DFT-r2SCAN run on CaMg2CrN4 in Pmn21 finished: EFG Vzz (Ca) = -1.71 ×10²¹ V/m², ηQ(Ca) = 0.42, magnitude of the Ca quadrupole coupling constant = 1.68 MHz, highest pure quadrupole resonance frequency of calcium = 0.354 MHz, EFG Vzz (Mg) = 0.78 ×10²¹ V/m², ηQ(Mg) = 0.72
DFT-r2SCAN run on CoYZn in Pnma, orthorhombic finished: EFG Vzz (Zn) = -4.33 ×10²¹ V/m², ηQ(Zn) = 0.07, magnitude of the Zn quadrupole coupling constant = 12.8 MHz, highest pure quadrupole resonance frequency of zinc = 3.83 MHz
r²SCAN+rVV10 run on C3H5CdNO2S in P212121 finished: EFG Vzz (S) = 17.2 ×10²¹ V/m², ηQ(S) = 0.15, magnitude of the S quadrupole coupling constant = 28.8 MHz, highest pure quadrupole resonance frequency of sulfur = 14.5 MHz
DFT-r2SCAN run on Al5Ru in P-62m, hexagonal finished: EFG Vzz (Ru) = -0.44 ×10²¹ V/m², ηQ(Ru) = 0.00, magnitude of the Ru quadrupole coupling constant = 4.89 MHz, highest pure quadrupole resonance frequency of ruthenium = 1.47 MHz
DFT-r2SCAN run on Sc2Se2S in C2/m finished: EFG Vzz (S) = -1.38 ×10²¹ V/m², ηQ(S) = 0.34, magnitude of the S quadrupole coupling constant = 2.32 MHz, highest pure quadrupole resonance frequency of sulfur = 1.18 MHz
r²SCAN+U run on BiCdO6Pu in P-31c, trigonal finished: EFG Vzz (Bi) = 6.71 ×10²¹ V/m², ηQ(Bi) = 0.00, magnitude of the Bi quadrupole coupling constant = 68.4 MHz, highest pure quadrupole resonance frequency of bismuth = 11.4 MHz, EFG Vzz (Cd) = 4.81 ×10²¹ V/m², ηQ(Cd) = 0.00
r²SCAN+U run on CrGdO6S in P-31c, trigonal finished: EFG Vzz (O) = 14.7 ×10²¹ V/m², ηQ(O) = 0.43, magnitude of the O quadrupole coupling constant = 9.09 MHz, highest pure quadrupole resonance frequency of oxygen = 2.64 MHz
r²SCAN+rVV10 run on AsCsLi in C2/m, monoclinic finished: EFG Vzz (Cs) = -5.26 ×10²¹ V/m², ηQ(Cs) = 0.74, magnitude of the Cs quadrupole coupling constant = 0.436 MHz, highest pure quadrupole resonance frequency of cesium = 0.088 MHz, EFG Vzz (Li) = 0.20 ×10²¹ V/m², ηQ(Li) = 0.03
r²SCAN+rVV10 run on Cs2CeI6 in Fm-3m finished: EFG Vzz (Cs) = 0.00 ×10²¹ V/m², EFG Vzz (Ce) = 0.00 ×10²¹ V/m², EFG Vzz (I) = 8.12 ×10²¹ V/m², ηQ(I) = 0.00, magnitude of the I quadrupole coupling constant = 135 MHz, highest pure quadrupole resonance frequency of iodine = 40.5 MHz
r²SCAN+U run on NbO8Ti3 in C2/m, monoclinic finished: EFG Vzz (Nb) = 5.08 ×10²¹ V/m², ηQ(Nb) = 0.17, magnitude of the Nb quadrupole coupling constant = 39.3 MHz, highest pure quadrupole resonance frequency of niobium = 6.54 MHz
DFT-r2SCAN run on GaRu2Zr in P4/mmm, tetragonal finished: EFG Vzz (Ru) = -4.75 ×10²¹ V/m², ηQ(Ru) = 0.00, magnitude of the Ru quadrupole coupling constant = 52.9 MHz, highest pure quadrupole resonance frequency of ruthenium = 15.9 MHz, EFG Vzz (Zr) = 0.44 ×10²¹ V/m², ηQ(Zr) = 0.00
DFT-r2SCAN run on BaLaO6RuZn in P1, triclinic finished: EFG Vzz (Ru) = -0.47 ×10²¹ V/m², ηQ(Ru) = 0.78, magnitude of the Ru quadrupole coupling constant = 5.20 MHz, highest pure quadrupole resonance frequency of ruthenium = 1.43 MHz